According to DFT (PBEsol), MnHgS$_{2}$ (No. 160) (remark: not the ground state) has a largest local spin magnetic moment μ$_{spin}$ of 4.260 μB.
According to PBEsol+U, TaFeLaNaO$_{6}$ (No. 216) (P = 6 GPa) has a largest local spin magnetic moment μ$_{spin}$ of 4.306 μB.
According to DFT (PBE), Sn$_{7}$Co$_{3}$La (No. 167) has a largest local spin magnetic moment μ$_{spin}$ of 0.000 μB.
According to PBE+U, NiCrZnO$_{4}$ (No. 74) has a largest local spin magnetic moment μ$_{spin}$ of 2.740 μB.
At the HSE06 hybrid DFT level, RuAlO$_{3}$ (No. 221) (remark: not the ground state; doubtful) shows a largest local spin magnetic moment μ$_{spin}$ of 3.718 μB.
According to PBE0, VCrO$_{3}$ (No. 155) (+2% (0001) biaxial strain) has a largest local spin magnetic moment μ$_{spin}$ of 2.858 μB.
At the PBE+U level, Cr$_{2}$CdAs$_{2}$O$_{10}$ (No. 70) shows a largest local spin magnetic moment μ$_{spin}$ of 2.520 μB.
According to PBE+U, V$_{2}$S$_{3}$O$_{10}$ (No. 15) has a largest local spin magnetic moment μ$_{spin}$ of 1.910 μB.